{"compound": "amorphous As2Se3 network", "system": "one He atom, at one cell's bottleneck, centred 2.47 Å from the nearest atom of the undisturbed glass, closest contact He to As 2.77 Å", "method": "rev-vdW-DF2 on r²SCAN+rVV10 geometries", "remark": "not checked against measurements; a learned potential made the glass", "permeation activation energy EP (maximum along the most favorable pathway through the glass, measured from the free gas) [eV]": 0.33, "diffusion activation energy ED (maximum along the most favourable pathway through the glass, measured from the most stable site) [eV]": 0.35}
{"compound": "amorphous GeS2", "system": "one CH4 molecule", "method": "PBE0-D3(BJ) on r²SCAN+rVV10 geometries", "remark": "not checked against measurements; a learned potential made the glass; in some cells the top is approximate, as no saddle converged, or what the saddle joins is unconfirmed, or the barrier is only a lower bound for its path, or one of the path's saddles is unconfirmed, so the barrier may be too low", "median permeation barrier over 5 cells (highest point on the lowest-barrier path through the glass, relative to the free gas) [eV]": 0.38, "energy barrier for diffusion along the easiest path through the glass (highest point minus lowest-energy site, median of 5 supercells) [eV]": 0.71}
{"compound": "amorphous In2O3", "system": "one He atom", "method": "PBE0-D3(BJ) on r²SCAN+rVV10 geometries", "remark": "not checked against measurements; a learned potential made the glass; in some cells a lower path may be missing", "median permeation barrier over 5 cells (highest point on the lowest-barrier path through the glass, relative to the free gas) [eV]": 1.79, "energy barrier for diffusion along the easiest path through the glass (highest point minus lowest-energy site, median of 5 supercells) [eV]": 1.50}
{"compound": "amorphous TiSi2O6", "system": "one CO2 molecule, at one cell's bottleneck, in a ring of 3 Ti, 5 Si and 8 O atoms, centred 2.22 Å from the nearest atom of the undisturbed glass, closest contact O to O 2.50 Å", "method": "r²SCAN on r²SCAN+rVV10 geometries", "remark": "not checked against measurements; a learned potential made the glass; bonds of the glass change; for the intact gas, which may also react with the glass; counted from a lower form of the glass", "permeation activation energy EP (maximum along the most favorable pathway through the glass, measured from the free gas) [eV]": 1.51, "diffusion activation energy ED (maximum along the most favourable pathway through the glass, measured from the most stable site) [eV]": 1.50}
{"compound": "borosilicate glass with four B to 15 Si (modelled as Si30B8O72)", "system": "one triplet O2 molecule, at one cell's bottleneck, in a ring of 6 Si, 2 B and 8 O atoms, centred 2.05 Å from the nearest atom of the undisturbed glass, closest contact O to O 2.43 Å", "method": "r²SCAN+rVV10", "remark": "not checked against measurements; the glass is a bond-switching model; the search can miss sites where the gas takes an electron or reacts", "permeation activation energy EP (maximum along the most favorable pathway through the glass, measured from the free gas) [eV]": 0.74, "diffusion activation energy ED (maximum along the most favourable pathway through the glass, measured from the most stable site) [eV]": 1.03, "zero-point contribution to the permeation barrier [eV]": 0.05}
{"compound": "fluorosilicate glass (SiOF) with 7% F (modelled as Si36F8O68)", "system": "one Xe atom, at one cell's bottleneck, in a ring of 10 Si and 10 O atoms, centred 1.55 Å from the nearest atom of the undisturbed glass, closest contact Xe to F 2.80 Å", "method": "r²SCAN+rVV10", "remark": "not checked against measurements; the glass is a bond-switching model", "permeation activation energy EP (maximum along the most favorable pathway through the glass, measured from the free gas) [eV]": 2.12, "diffusion activation energy ED (maximum along the most favourable pathway through the glass, measured from the most stable site) [eV]": 2.39, "zero-point contribution to the permeation barrier [eV]": 0.01}
{"compound": "a-SiCN:H (21 at.% H, Si46N32C26H28)", "system": "one CH4 molecule, at one cell's bottleneck, in a ring of 9 Si, 4 C and 5 N atoms, centred 1.18 Å from the nearest atom of the undisturbed glass, closest contact H to H 1.65 Å", "method": "r²SCAN on r²SCAN+rVV10 geometries", "remark": "not checked against measurements; the glass is a bond-switching model; for the intact gas, which may also react with the glass", "permeation activation energy EP (maximum along the most favorable pathway through the glass, measured from the free gas) [eV]": 3.21, "diffusion activation energy ED (maximum along the most favourable pathway through the glass, measured from the most stable site) [eV]": 2.67}
{"compound": "organosilica glass (SiCOH) with equimolar CH3 and Si (model composition Si22C22O33H66)", "system": "one Cl2 molecule, at one cell's bottleneck, centred 2.22 Å from the nearest atom of the undisturbed glass, closest contact Cl to H 2.73 Å", "method": "rev-vdW-DF2 on r²SCAN+rVV10 geometries", "remark": "not checked against measurements; the glass is a bond-switching model; for the intact gas, which may also react with the glass; what the saddle joins is unconfirmed; the barrier is only a lower bound for its path; a lower path may be missing", "permeation activation energy EP (maximum along the most favorable pathway through the glass, measured from the free gas) [eV]": 0.16, "diffusion activation energy ED (maximum along the most favourable pathway through the glass, measured from the most stable site) [eV]": 0.45}
{"compound": "amorphous GeSe2 network", "system": "one NH3 molecule, at one cell's bottleneck, centred 2.15 Å from the nearest atom of the undisturbed glass, closest contact H to Se 2.62 Å", "method": "rev-vdW-DF2 on r²SCAN+rVV10 geometries", "remark": "not checked against measurements; a learned potential made the glass; one of the path's saddles is unconfirmed, so the barrier may be too low; a lower path may be missing", "permeation activation energy EP (maximum along the most favorable pathway through the glass, measured from the free gas) [eV]": 0.22, "diffusion activation energy ED (maximum along the most favourable pathway through the glass, measured from the most stable site) [eV]": 1.11}
{"compound": "amorphous CaMgSi2O6 network", "system": "one H2O molecule, at one cell's bottleneck, in a ring of 4 Ca, 1 Si and 5 O atoms, centred 1.83 Å from the nearest atom of the undisturbed glass, closest contact H to O 1.47 Å", "method": "rev-vdW-DF2 on r²SCAN+rVV10 geometries", "remark": "not checked against measurements; a learned potential made the glass; bonds of the glass change; for the intact gas, which may also react with the glass", "permeation activation energy EP (maximum along the most favorable pathway through the glass, measured from the free gas) [eV]": 0.51, "diffusion activation energy ED (maximum along the most favourable pathway through the glass, measured from the most stable site) [eV]": 1.35}
{"compound": "H-containing amorphous SiBCN (8 at.% H, simulated as Si28B24N54C8H10)", "system": "one Xe atom", "method": "PBE0-D3(BJ) on r²SCAN+rVV10 geometries", "remark": "not checked against measurements; the glass is a bond-switching model; in some cells what the saddle joins is unconfirmed, or a structure isn't fully relaxed, or the barrier is only a lower bound for its path, or one of the path's saddles is unconfirmed, so the barrier may be too low", "median permeation barrier over 5 cells (highest point on the lowest-barrier path through the glass, relative to the free gas) [eV]": 2.97}
{"compound": "amorphous Ta3N5 network", "system": "one Ar atom", "method": "PBE0-D3(BJ) on r²SCAN+rVV10 geometries", "remark": "not checked against measurements; a learned potential made the glass; in some cells a lower path may be missing, or what the saddle joins is unconfirmed, or the barrier is only a lower bound for its path", "median permeation barrier over 5 cells (highest point on the lowest-barrier path through the glass, relative to the free gas) [eV]": 5.53}
{"compound": "amorphous Ga2O3 network", "system": "one Ne atom", "method": "PBE0-D3(BJ) on r²SCAN+rVV10 geometries", "remark": "not checked against measurements; a learned potential made the glass; in some cells the barrier is only a lower bound for its path, or one of the path's saddles is unconfirmed, so the barrier may be too low, or a lower path may be missing", "median permeation barrier over 5 cells (highest point on the lowest-barrier path through the glass, relative to the free gas) [eV]": 2.47, "energy barrier for diffusion along the easiest path through the glass (highest point minus lowest-energy site, median of 5 supercells) [eV]": 2.39}
{"compound": "amorphous Nb2O5 network", "system": "one Kr atom, at one cell's bottleneck, in a ring of 7 Nb and 7 O atoms, centred 1.97 Å from the nearest atom of the undisturbed glass, closest contact Kr to O 2.72 Å", "method": "r²SCAN+rVV10", "remark": "not checked against measurements; a learned potential made the glass; bonds of the glass change", "permeation activation energy EP (maximum along the most favorable pathway through the glass, measured from the free gas) [eV]": 2.95, "diffusion activation energy ED (maximum along the most favourable pathway through the glass, measured from the most stable site) [eV]": 2.45, "zero-point contribution to the permeation barrier [eV]": 0.02}
{"compound": "amorphous HfAl2O5", "system": "one triplet O2 molecule, at one cell's bottleneck, in a ring of 3 Al, 1 Hf and 4 O atoms, centred 1.84 Å from the nearest atom of the undisturbed glass, closest contact O to O 2.11 Å", "method": "PBE0-D3(BJ) on r²SCAN+rVV10 geometries", "remark": "not checked against measurements; a learned potential made the glass; bonds of the glass change; the search can miss sites where the gas takes an electron or reacts; for the intact gas, which may also react with the glass; the gas is partly an ion, which semilocal DFT favours; some of the gas's spin passes to the glass; another electronic state may be lower; a lower path may be missing", "permeation activation energy EP (maximum along the most favorable pathway through the glass, measured from the free gas) [eV]": 4.00, "diffusion activation energy ED (maximum along the most favourable pathway through the glass, measured from the most stable site) [eV]": 3.19}
{"compound": "Si40O70 model of amorphous SiOₓ with x = 1.75", "system": "one N2 molecule, at one cell's bottleneck, in a ring of 7 Si and 7 O atoms, centred 1.9 Å from the nearest atom of the undisturbed glass, closest contact N to O 2.51 Å", "method": "PBE0-D3(BJ) on r²SCAN+rVV10 geometries", "remark": "not checked against measurements; the glass is a bond-switching model", "permeation activation energy EP (maximum along the most favorable pathway through the glass, measured from the free gas) [eV]": 1.30, "diffusion activation energy ED (maximum along the most favourable pathway through the glass, measured from the most stable site) [eV]": 1.55}
{"compound": "amorphous Hf2Si2O5N2 network", "system": "one triplet O2 molecule, at one cell's bottleneck, in a ring of 2 Hf, 4 Si, 2 N and 4 O atoms, centred 1.84 Å from the nearest atom of the undisturbed glass, closest contact O to O 2.32 Å", "method": "r²SCAN on r²SCAN+rVV10 geometries", "remark": "not checked against measurements; a learned potential made the glass; the search can miss sites where the gas takes an electron or reacts; for the intact gas, which may also react with the glass", "permeation activation energy EP (maximum along the most favorable pathway through the glass, measured from the free gas) [eV]": 2.72}
{"compound": "amorphous Al2SiO5 network", "system": "one Kr atom, at one cell's bottleneck, in a ring of 4 Al, 2 Si and 6 O atoms, centred 1.93 Å from the nearest atom of the undisturbed glass, closest contact Kr to O 2.62 Å", "method": "rev-vdW-DF2 on r²SCAN+rVV10 geometries", "remark": "not checked against measurements; a learned potential made the glass; bonds of the glass change; one of the path's saddles is unconfirmed, so the barrier may be too low", "permeation activation energy EP (maximum along the most favorable pathway through the glass, measured from the free gas) [eV]": 3.33, "diffusion activation energy ED (maximum along the most favourable pathway through the glass, measured from the most stable site) [eV]": 2.67}
{"compound": "amorphous Na2Si2O5 network", "system": "one Ar atom, at one cell's bottleneck, in a ring of 2 Na, 5 Si and 7 O atoms, centred 1.3 Å from the nearest atom of the undisturbed glass, closest contact Ar to O 2.60 Å", "method": "r²SCAN+rVV10", "remark": "not checked against measurements; a learned potential made the glass; bonds of the glass change", "permeation activation energy EP (maximum along the most favorable pathway through the glass, measured from the free gas) [eV]": 1.44, "diffusion activation energy ED (maximum along the most favourable pathway through the glass, measured from the most stable site) [eV]": 1.38, "zero-point contribution to the permeation barrier [eV]": 0.03}
{"compound": "amorphous Y2Si2O7 network", "system": "one Ne atom, at one cell's bottleneck, in a ring of 2 Y, 2 Si and 4 O atoms, centred 1.53 Å from the nearest atom of the undisturbed glass, closest contact Ne to O 2.32 Å", "method": "rev-vdW-DF2 on r²SCAN+rVV10 geometries", "remark": "not checked against measurements; a learned potential made the glass; bonds of the glass change", "permeation activation energy EP (maximum along the most favorable pathway through the glass, measured from the free gas) [eV]": 2.25, "diffusion activation energy ED (maximum along the most favourable pathway through the glass, measured from the most stable site) [eV]": 2.19}
{"compound": "amorphous ZnSnO3 network", "system": "one H2 molecule, at one cell's bottleneck, centred 1.52 Å from the nearest atom of the undisturbed glass, closest contact H to O 1.85 Å", "method": "r²SCAN+rVV10", "remark": "not checked against measurements; a learned potential made the glass; bonds of the glass change; for the intact gas, which may also react with the glass; one of the path's saddles is unconfirmed, so the barrier may be too low; a lower path may be missing", "permeation activation energy EP (maximum along the most favorable pathway through the glass, measured from the free gas) [eV]": 1.66, "diffusion activation energy ED (maximum along the most favourable pathway through the glass, measured from the most stable site) [eV]": 1.56, "zero-point contribution to the permeation barrier [eV]": 0.19}
{"compound": "amorphous Zr2Al2O7 network", "system": "one Ar atom, at one cell's bottleneck, in a ring of 6 Zr and 6 O atoms, centred 1.05 Å from the nearest atom of the undisturbed glass, closest contact Ar to O 2.49 Å", "method": "r²SCAN on r²SCAN+rVV10 geometries", "remark": "not checked against measurements; a learned potential made the glass; bonds of the glass change; one of the path's saddles is unconfirmed, so the barrier may be too low; a lower path may be missing", "permeation activation energy EP (maximum along the most favorable pathway through the glass, measured from the free gas) [eV]": 7.18, "diffusion activation energy ED (maximum along the most favourable pathway through the glass, measured from the most stable site) [eV]": 4.75}
{"compound": "amorphous LaAlO3 network", "system": "one H2 molecule, at one cell's bottleneck, in a ring of 2 Al, 4 La and 6 O atoms, centred 1.61 Å from the nearest atom of the undisturbed glass, closest contact H to O 1.61 Å", "method": "PBE0-D3(BJ) on r²SCAN+rVV10 geometries", "remark": "not checked against measurements; a learned potential made the glass; bonds of the glass change; for the intact gas, which may also react with the glass", "permeation activation energy EP (maximum along the most favorable pathway through the glass, measured from the free gas) [eV]": 1.32, "diffusion activation energy ED (maximum along the most favourable pathway through the glass, measured from the most stable site) [eV]": 1.35}
{"compound": "amorphous ZrSiO4 network", "system": "one Kr atom, at one cell's bottleneck, in a ring of 1 Zr, 6 Si and 7 O atoms, centred 1.67 Å from the nearest atom of the undisturbed glass, closest contact Kr to O 2.67 Å", "method": "PBE0-D3(BJ) on r²SCAN+rVV10 geometries", "remark": "not checked against measurements; a learned potential made the glass", "permeation activation energy EP (maximum along the most favorable pathway through the glass, measured from the free gas) [eV]": 3.13, "diffusion activation energy ED (maximum along the most favourable pathway through the glass, measured from the most stable site) [eV]": 3.04}